Simulation summary

crystal	symmetry	system	method	remark	result
ZrAgZn2	Fm-3m, no. 225	-	PET-OMat-S (machine-learned potential)	-	Hill shear modulus 39.27 GPa; aggregate Young's modulus Y (VRH) 104.4 GPa; elastic stiffness constant C11 137.3 GPa; elastic stiffness constant C12 84.12 GPa; elastic stiffness constant C44 50.99 GPa; ν (Hill average) 0.329
Hf5ScAu8	Amm2, no. 38	-	PBEsol	doubtful: the average over energy may be far from the value at the Fermi level itself, and can even change the other way	near-Fermi-level density of states (DOS, window half-width ≈ 0.4 eV) 0.624 states/eV per atom
Au5Ga2Ge2	C2/m, no. 12	-	BEEF-vdW	-	computed bandgap energy 0.00 eV
CaPtGe	P-62m	(10-10) surface, 6.1 Å film	PBEsol	-	near-Fermi-level density of states (DOS, window half-width ≈ 0.2 eV) 0.459 states/eV per atom
Mg2Cu3Ga	P6_3/mmc, no. 194	-	LDA	-	near-Fermi-level density of states (DOS, window half-width ≈ 0.4 eV) 0.273 states/eV per atom
ZrMoSi(001) slab	Pnma, no. 62	16.3 Å thin film	MACE-MPA-0 (machine-learned potential)	-	surface energy γ 2.50 J m-2
LaYGaAl	F-43m	neutral Al vacancy, 32-atom cell, from the pure elements	PBEsol	doubtful	formation energy E_f 1.14 eV
YPd6Al	P4/mmm	neutral H interstitial, 32-atom cell	PBEsol	-	near-Fermi-level density of states (DOS, window half-width ≈ 0.4 eV) 0.602 states/eV per atom
ZrSSe(010) slab	Pnma, no. 62	3.8 Å thin film	r²SCAN	-	ionization potential (IP) 6.36 eV
MgPb4S2Se3(11-20) slab	R3m, no. 160	4.2 Å thin film	LDA	doubtful: it includes the strain energy of another functional's geometry	surface energy γ 0.34 J m-2
Hf2AsP	P63/mmc	-	r²SCAN	-	near-Fermi-level density of states (DOS, window half-width ≈ 0.2 eV) 0.226 states/eV per atom
HfTiS2	Imm2, no. 44	-	LAK	-	near-Fermi-level density of states (DOS, window half-width ≈ 0.4 eV) 0.162 states/eV per atom
PrPd2Si2	I4/mmm, no. 139	-	PBEsol	not the ground state; doubtful: the run may have ended in a false, metastable or unconverged electronic or spin state	near-Fermi-level density of states (DOS, window half-width ≈ 0.4 eV) 1.834 states/eV per atom; spin polarisation of the electronic states near the Fermi level 64.16 %
TiNbPdZn	P4mm, no. 99	neutral Zn-on-Nb antisite defect, periodic cell with 32 atoms	PBEsol	-	near-Fermi-level density of states (DOS, window half-width ≈ 0.4 eV) 0.767 states/eV per atom
Si3As4	P-43m, no. 215	P substituting for As, sublattice concentration 1/16	r²SCAN	-	substitution energy -0.11 eV
Ag2Cu4Al	R3m	-	PET-OMat-S (machine-learned potential)	-	frequency of the lowest Γ-point optical mode (negative values denote imaginary frequencies) 39.38 cm-1
WMo3C4	Pmn2_1, no. 31	-	r²SCAN	-	near-Fermi-level density of states (DOS, window half-width ≈ 0.4 eV) 0.194 states/eV per atom
Rb2MgCl2I2(100) slab	I4/mmm, no. 139	12.7 Å thin film	r2SCAN+rVV10	-	computed min. direct gap 3.922 eV
ZrSnSe4	Pmn2_1, no. 31	2D sheet, layer count 2	r2SCAN+D3(BJ)	-	cleavage energy 0.32 J m-2
anticotunnite Cs2S(001) slab	-	15.4 Å thin film	r²SCAN	-	surface energy γ 0.19 J m-2
Sc5ZrIn4(110) slab	P4/mmm, no. 123	7.0 Å thin film	HSE06	-	near-Fermi-level density of states (DOS, window half-width ≈ 0.2 eV) 0.708 states/eV per atom
Ca2Au3Bi	P6/mmm	-	LDA	-	formation enthalpy -0.66 eV per atom
MgNiSi	Pnma	(010) surface, 11.9 Å film	PBEsol	-	surface energy γ 1.55 J m-2
LaPdSb2	P4/nmm, no. 129	-	PBEsol	-	a 4.472 Å; lattice parameter c 9.928 Å; density ρ 8.176 g/cm³; mean distance to the closest neighbouring atom 2.959 Å; closest atom–atom distance 2.683 Å
NiAs-type TiSe(11-20) slab	-	8.4 Å thin film	PBEsol	-	E_vac − EF 3.81 eV
HfSnS2Te2	Imma, no. 74	Bi substituting for Te, sublattice concentration 1/8	rev-vdW-DF2	-	substitution energy 0.74 eV
Sn2Se3	R-3m, no. 166	2D sheet, layer count 2	r2SCAN+D3(BJ)	-	mean distance to the closest neighbouring atom 2.770 Å; thickness t measured between outermost atomic centres 16.09 Å; mean spacing of neighbouring layers 9.458 Å
Hf2Ti3Si4	P2_1/c, no. 14	Sc substituting for Hf, sublattice concentration 1/8	r2SCAN+SOC	-	near-Fermi-level density of states (DOS, window half-width ≈ 0.4 eV) 0.586 states/eV per atom
FeCd6	Cmcm, no. 63	-	mBEEF	-	589 nm reflectivity 70.07 %; n at 589 nm 2.922; imaginary refractive index (589 nm) 4.866; n at 193 nm 0.358; imaginary refractive index (193 nm) 1.628
ZrPd2Ag(110) slab	P4/mmm, no. 123	7.3 Å thin film	r²SCAN	doubtful	E_vac − EF 4.34 eV
VIr2(101) slab	I4_1/amd, no. 141	3.7 Å thin film	PBEsol	-	mean distance to the closest neighbouring atom 2.429 Å; vertical distance between the film's topmost and bottommost nuclei 2.563 Å; closest atom–atom distance 2.372 Å
Hf3Nb6Al5Hg	Cmmm, no. 65	dopants on nearby sites	r2SCAN+SOC	-	near-Fermi-level density of states (DOS, window half-width ≈ 0.4 eV) 0.711 states/eV per atom